Calculated properties

| Formula | Case | Method | Remark | Result |
|---|---|---|---|---|
| reaction Ru(cymene)(chd)* → Ru(cyclo[CH2CHCHCHCHCH])(cymene)* + H* on Ru(0001) | chd: 1,3-cyclohexadiene, cymene: p-cymene | harmonic transition-state theory on optB88-vdW//rev-vdW-DF2 | the same calculation in rev-vdW-DF2 missed its lab check on barriers | log10 of the forward rate constant in s⁻¹ (200 °C) 6.3; log10 of the forward rate constant in s⁻¹ (300 °C) 7.5; log10 of the forward rate constant in s⁻¹ (400 °C) 8.4; log10 of the backward rate constant in s⁻¹ (300 °C, per site at unit coverages) -13.9; log10 of the reaction probability per collision from the gas (300 °C) 0.0 |
| dissociation of adsorbed cyclo[CH₂CH₂CH₂CH₂CH] into cyclo[CH₂CH₂CH₂CHCH]* and H* on Mo(321) | - | harmonic transition-state theory on r2SCAN+rVV10//rev-vdW-DF2 | the same calculation in rev-vdW-DF2 missed its lab check on barriers | log10 of the forward rate constant in s⁻¹ (200 °C) 12.4; log10 of the forward rate constant in s⁻¹ (300 °C) 12.5; log10 of the forward rate constant in s⁻¹ (400 °C) 12.6; log10 of the backward rate constant in s⁻¹ (300 °C, per site at unit coverages) 7.0 |